Simulation summary

HSE gives OTl₂ [P-3m1, trigonal] (lattice fixed to that of Cs₂O) a calculated min. direct gap of 1.031 eV.
HSE06+D3(BJ) gives ClN₃ [Cmc2₁, orthorhombic] a calculated min. direct gap of 3.883 eV.
DD-r²SCANH gives Br₂CsRb [P4/mmm, tetragonal] (lattice fixed to that of CsRbCl₂) a calculated min. direct gap of 7.513 eV.
HSE gives Na6OTe2 [P-3m1] a calculated min. direct gap of 2.408 eV and a hole conductivity effective mass (directional harmonic mean) of 0.995 m0.